Computed values

* ZnSiO₃ [Pbcn]: r²SCAN magnetization M 0.00 μB/atom